First-principles data

| Formula | Space group | System | Functional | Remark | Result |
|---|---|---|---|---|---|
| zb-GaN:Mg,Ta with Mg on 4.17% and Ta on 2.08% of cation sites | - | σ = 0, single SQS configuration, Ga45Mg2TaN48 | HSE06 on r2SCAN+rVV10 geometries | not checked against measurements | highest filled level relative to the wurtzite phase's (aligned at the anions) 0.24 eV; lowest empty level relative to the wurtzite phase's (aligned at the anions) -0.21 eV |
| diamond cubic Si | - | Bi–Zn complex (Bi_Si–Zn_Si), charge 0, spin 1/2, about Cs symmetry, nucleus: Si with 4 Si at 2.36 Å, 3.75 Å from the atom with the most spin, mean of 2 alike | DFT-HSE06 | probably depends on the cell's size | net spin on the atom (in its Voronoi cell) 0.029 electrons; net s spin on the atom (in its PAW sphere) 0.001 electrons; net p spin on the atom (in its PAW sphere) 0.013 electrons; net d spin on the atom (in its PAW sphere) 0.001 electrons |
| Mo(110), with half a layer of O in threefold hollows (2×1) | - | surface Mo atom (bonded to O and 10 Mo, and to Cl of the adsorbate; 1.1 Å below the adsorbate-free surface's top heavy atom; one of 3 alike) beside intact adsorbed WCl5, coverage 0.89 per nm² | r2SCAN ΔSCF on r2SCAN+rVV10 geometries | its lab check passed, but had no case like this; partly dissociated, with a bond stretched by over 18%; at best metastable, as a reacted form is lower; may include a change of magnetic state | core-level Mo 3d5/2 binding energy (from the Fermi level, calibrated to one measured line) 228.09 eV; core-level Mo 3d5/2 binding-energy shift (relative to the substrate's own line) 0.19 eV; final-state (screening) part of the Mo 3d5/2 shift (relative to the substrate's own line) -0.13 eV |
| monoclinic HfO2 | No. 14 | Sn–W complex (Sn_Hf–W_Hf), charge +1, spin 1/2, about C1 symmetry, nucleus: Hf with 7 O at 2.03 to 2.24 Å, 3.29 Å from the atom with the most spin | DFT-HSE06 | hardly checked against measurements for such a metal; the isotropic part lacks core polarization | principal ¹⁷⁷Hf hyperfine value (smallest in size) 5.89 MHz; principal ¹⁷⁷Hf hyperfine value (middle in size) 6.20 MHz; principal ¹⁷⁷Hf hyperfine value (largest in size) 7.16 MHz |
| amorphous In-Ga oxide (In:Ga = 3:1) | - | O atom (bonded to 3 In and 1 Ga; 3.99 Å from the defect) at interstitial H (charge +1; as a hydroxyl; nearest metals Ga at 2.4 Å, In at 2.6 Å, In at 2.7 Å, In at 3.4 Å and In at 3.6 Å) | DFT-r2SCAN | such values missed their lab check; a learned potential made the glass | quadrupole coupling C_Q of ¹⁷O 2.23 MHz; field-gradient asymmetry η 0.83 |
| 2H-WSe2 | No. 194 | N–vacancy complex (N_Se–V_Se), 2H polytype, at the measured lattice, charge 0, C1 but nearly C3v symmetry | RPBE | - | mean distance from N to 3 W neighbours (for the defect's N) 1.958 Å |
| Ru(CO)5 adsorbed on the Ru(0001) surface precovered with 3.8 × 10^14 CO/cm² | - | simulation cell of 1.59 nm² in the surface plane | rev-vdW-DF2 | a ligand is bound by another atom than usual; it may split as it lands | net Bader charge on the adsorbate -1.27 e; work function change on adsorption 0.15 eV; highest harmonic wavenumber of the adsorbate 2032 cm-1 |
| palladium (111) surface, bare before adsorption, with 15.3 × 10¹⁴ F atoms/cm² adsorbed | - | removal of one surface atom as Pd(g), lateral cell area of 0.79 nm² | rev-vdW-DF2//r2SCAN+rVV10 | not checked against measurements; a rebuilt layer, which a real surface needn't reach; an upper bound; its electronic state is in doubt; r2SCAN+rVV10's magnetism here may be an artefact | removal energy (at the easiest site found, with any ligands taken from the surface) 4.16 eV |
| ordered Hf0.5Zr0.5O2 | No. 7 | vacancy–vacancy complex (V_O–V_Zr), 1Hf+2Zr-coordinated O site (mean 2.11 Å), net spin polarization 1 μB in the -1 charge state and 0 μB in the -2 charge state | DFT-r2SCAN | one charge is never the lowest (negative U); the carrier changes its orbital on the way; the host also self-traps holes; from an extrapolated curve; such barriers missed their lab check, and real ones can be far lower | classical capture barrier from the configuration-coordinate curves (hole capture at charge -2) 0.01 eV |
| free-standing rutile (P42/mnm) TiO2(110) slab with 6 cation layers | - | 2×1, no adsorbates, 1 Mg_Ti + 1 V_O / 38 Å², dopants mid-film | PBEsol on r2SCAN+rVV10 geometries | not checked against measurements | solution energy (taking up rock-salt MgO and giving off rutile TiO2) 1.407 eV per Mg; magnitude of the change on doping in the vacuum-level step 0.33 eV |
| α-cristobalite SiO2(101) with a single-silanol density of 4.9 nm⁻² | - | band of the Hf-O stretch of O bonded to Ge and Hf (mixed with the skeletal bend at Ge bonded to four O; one mode per cell) at the reacting site after the step Ge-O-H* + Hf(NMe2)4 → Ge-O-Hf(NMe2)3* + HNMe2 (earlier: GeCl4 binds at O-H and loses Cl as HCl, then H2O replaces the grafted group's Cl with OH, releasing HCl (three times)), lateral cell size 1.6 nm² | DFT-PBEsol | such values missed their lab check in r2SCAN+rVV10; the product may have lower forms; less sure, as it couples to atoms that were held | harmonic wavenumber 478 cm-1 |
| monoclinic ZrO2 | P21/c | Os on Zr's site, charge -1, spin 1/2, about C1 symmetry, nucleus: Zr with 7 O at 2.04 to 2.29 Å, 3.34 Å from the atom with the most spin | r2SCAN on HSE06 geometries | hardly checked against measurements for such a metal; the isotropic part is numerically unsure by about 3 MHz; the isotropic part lacks core polarization; in a test radical the isotropic part was over 25% off the all-electron value | isotropic ⁹¹Zr hyperfine coupling a -9.44 MHz |
| TaSi2 | P6222 | C migration by the interstitial mechanism, at the highest saddle for diffusion along [001], C next to 1 Si and 1 Ta | DFT-r2SCAN | - | vibrational energy ħω of C in the fixed host (lower of two modes across the path) 41 meV; vibrational energy ħω of C in the fixed host (higher of two modes across the path) 132 meV |
| (Ge, Ce) co-doped monoclinic Hf0.5Zr0.5O2 (P21/c) with 3.12% Ge and 3.12% Ce on the cation sites | - | σ = 0, single SQS configuration, Hf15Zr15GeCeO64 | DFT (LDA) | not checked against measurements | mean optical permittivity 5.20 |
| V_O–N pair near the amorphous SiO2/β-Ga2O3(-201) heterointerface | - | 1.0 Å into β-Ga2O3 from interface 1 | DFT-r2SCAN | one site in one model; a metastable level in HSE06; includes a wider rearrangement of the stack; the same calculation in HSE06 missed its lab check | transition level above valence band of β-Ga2O3 (+2/+1) 0.83 eV; transition level above valence band of β-Ga2O3 (+1/0) 0.33 eV |
| amorphous mixed oxide of indium, gallium and zinc in the atomic proportions 1:4:1 | - | O atom (bonded to 2 Ga and 1 Zn; 3.32 Å from the defect) at interstitial H (charge -1; as a hydroxyl; nearest metals Ga at 2.5 Å, In at 2.7 Å, In at 2.8 Å, In at 3.2 Å and Ga at 3.2 Å) | HSE06 on r2SCAN geometries | such values missed their lab check; a learned potential made the glass; metals trap two of the electrons, and in HSE06 such forms are almost never as stable as charge +1 | quadrupole coupling C_Q of ¹⁷O 4.05 MHz |
| reactant complex of the gas-phase protolysis Ru(MeCp)2 + HCOOH → Ru(HCOO)(MeCp) + MeCpH | - | singlet; MeCpH: 1-methylcyclopentadiene | PW6B95-D3(BJ)//ωB97X-D3(BJ) | not checked against measurements | enthalpy at 298 K relative to the separated reactants -29.8 kJ/mol |
| gaseous ZrCl3(NiPr2) | - | name: trichloro(diisopropylamido)zirconium | ωB97M-V//ωB97X-D3(BJ) | - | N 2p share of the orbital emptied by vertical ionization 61 %; C 2p share of the orbital emptied by vertical ionization 15 %; Zr 4d share of the orbital emptied by vertical ionization 10 %; Cl 3p share of the orbital emptied by vertical ionization 6 %; root-mean-square radius of the orbital emptied by vertical ionization 1.8 Å |
| IrSi | Pnma | Co migration by the vacancy mechanism, on Si's site, paired with a vacancy of Si, axes b < a < c, rich limits set by the pure elements or spontaneous vacancies, ignoring other compounds | DFT-r2SCAN | this method missed its lab check; an upper bound; diffusion in real samples may be far faster | activation energy of diffusion with equilibrium vacancies (Ir-rich) 2.57 eV; activation energy of diffusion with equilibrium vacancies (Si-rich) 4.03 eV |
| formation of SiCl* and H* from SiHCl* on the Co/Si-terminated CoSi(100) slab at an initial coverage of 13.7 Si* per nm² | - | simulation cell of 1.17 nm² in the surface plane | rev-vdW-DF2 | not checked against measurements; the surface itself rearranges | reaction energy (each species adsorbed separately) -0.69 eV |
| amorphous In-Zn oxide (In:Zn = 1:5) | - | Zn atom (bonded to 4 O; 3.32 Å from the defect) at interstitial H (charge -1; as H on metal; nearest metals Zn at 1.6 Å, Zn at 1.7 Å, Zn at 2.4 Å, Zn at 2.5 Å and In at 3.1 Å) | DFT-r2SCAN | such values missed their lab check; a learned potential made the glass; usually not the lowest form at this charge; the sign means little, as η is near 1 | quadrupole coupling C_Q of ⁶⁷Zn 25.4 MHz; field-gradient asymmetry η 0.91 |
| one Br atom on free-standing graphene with a divacancy rebuilt as three pentagons and three heptagons | - | - | rev-vdW-DF2 on r2SCAN+rVV10 geometries | r2SCAN+rVV10 missed the one such barrier measured; bonds of the sheet break open; the atom probably desorbs more easily than it passes; partly strain, at r2SCAN+rVV10's lattice constant | barrier to pass through the sheet from where it lands 8.53 eV |
| self-trapped holes (a peroxide at charge +2) in amorphous Ga-Zn oxide (Ga:Zn = 1:5) | - | on atoms within a few Å of an O site at the top of the valence band, originally bonded to Zn at 1.90 Å, Zn at 1.98 Å, Zn at 1.98 Å, Zn at 2.01 Å, Fermi level at the conduction band minimum, against the perfect film | DFT-r2SCAN | a learned potential made the glass; not checked against measurements, and a related check on crystals missed; one site in one model; the holes would rather be in the valence band | formation energy (charge +2) 2.91 eV |
| w-AlN | - | Ge–vacancy complex (Ge_Al–V_N), charge -2, atom: N with 3 Al at 1.87 to 1.88 Å and 1 Ge at 2.34 Å, 1.8 Å from the defect | DFT-r2SCAN | - | Bader charge of N (ground state) -2.19 e; change in the Bader charge of N (from the perfect crystal) 0.22 e |
| gas-phase oxidative addition Ir(acac)(cod) + CH3CH2I -> Ir(C2H5)(acac)(cod)I (acac = acetylacetonate, cod = 1,5-cyclooctadiene) | - | acac: acetylacetonate, cod: 1,5-cyclooctadiene | PW6B95-D3(BJ)//ωB97X-D3(BJ) | the same calculation in ωB97M-V missed its lab check on transition metals' reaction enthalpies | reaction enthalpy at 298 K -46.7 kJ/mol |
| bare, unpassivated (100) TiN | - | C atom (bonded to F, and to N and 2 Ti of the surface) of intact adsorbed CF, adsorbed at a surface density of 0.86 × 10¹⁴ per cm² | RPBE ΔSCF on r2SCAN+rVV10 geometries | its lab check passed, but had no case like this; at best metastable, as a reacted form is lower | core-level C 1s binding energy (from the Fermi level, calibrated to one measured line) 284.92 eV |
| gaseous VO(SiClF2)Cl2 | - | - | ωB97X-D3(BJ) | a species has a lower, rearranged form | dipole moment 1.72 D |
| atomic I adsorbed on Ir(111) precovered with 1.9 (MeCp) per nm² | - | simulation cell of 1.61 nm² in the surface plane | optB88-vdW//rev-vdW-DF2 | the same calculation in rev-vdW-DF2 missed its lab check on clean surfaces | adsorption energy (negative if bound) -2.87 eV |
| wurtzite ZnO with La on 8.33% of the cation sites and compensating vacancies on 4.17% of the cation sites | - | stress-free, one quasi-random Zn42La4O48 cell, uniform polarization reversal through the layered hexagonal structure | DFT-r2SCAN | the same calculation in r2SCAN+rVV10 missed its lab check; real films switch at far lower fields | intrinsic coercive field from the path's steepest slope (forward) 15.2 MV/cm; intrinsic coercive field from the path's steepest slope (backward) 13.5 MV/cm |
| amorphous Ga-Zn oxide (Ga:Zn = 1:1) | - | Zn atom (neighbours O at 1.90, 2.03, 2.04 and 2.05 Å; nearest metal Zn at 2.79 Å; 3.89 Å from the defect) at interstitial H (charge +1; as a hydroxyl; nearest metals Ga at 2.4 Å, Zn at 2.6 Å, Ga at 3.2 Å, Zn at 3.4 Å and Zn at 3.6 Å) | HSE06 ΔSCF on r2SCAN geometries | not checked against measurements; a learned potential made the glass; includes a lasting rearrangement of the glass; without the cell's charged background, about 0.2 eV higher per unit of positive charge | core-level Zn 2p binding-energy shift (relative to its element's mean in the defect-free film) 0.00 eV |
| amorphous gallium-zinc oxide (1:2 Ga:Zn) | - | Ga atom (bonded to 4 O at 1.83 to 1.86 Å) (the highest in coupling of 3 such), melt-quench model no. 4, without defects | LAK on r2SCAN geometries | such values missed their lab check; a learned potential made the glass | quadrupole coupling C_Q of ⁷¹Ga 18.1 MHz |
| amorphous mixed oxide of indium, gallium and zinc in the atomic proportions 4:2:3 | - | In atom (bonded to 6 O; 3.61 Å from the defect) at an O vacancy holding one H (charge -1; as H on metal; the missing O was bonded to 2 In and 1 Ga; nearest metals In at 1.8 Å, In at 1.8 Å, Ga at 2.1 Å, In at 3.1 Å and Ga at 3.2 Å) | DFT-r2SCAN | such values missed their lab check, which had only other elements; a learned potential made the glass; it may ionize in a larger cell; metals trap two of the electrons, and in HSE06 such forms are almost never as stable as charge +1 | quadrupole coupling C_Q of ¹¹⁵In 224 MHz; field-gradient asymmetry η 0.22 |